First-principles data

non-crystalline SiO2 with 4.1 surface OH groups per square nanometer, reaction C5H13O2Si* + H2O → C5H14O3Si + H* at a full inhibitor layer of trimethoxy(propyl)silane (bound by Si(nPr)(OMe)3 + H* → SiC5H13O2* + CH4O; 2.8 per nm²), supercell area 1.45 nm², p_gas = 10 Pa | transition-state theory on rev-vdW-DF2//r2SCAN+rVV10 (remark: r2SCAN+rVV10 missed its lab check on layers' densities and losses; one patch of a glass that a learned potential made; the slab has a lower form) | activation energy for reaction out of the adsorbed state from the Arrhenius equation at 250 °C: 1.22 eV | log10 of the rate constant from the adsorbed state in s⁻¹ at 250 °C: -0.4 | log10 of the reverse rate constant in s⁻¹ at 250 °C: 5.1 | log10 of the reaction probability at 250 °C: -13.7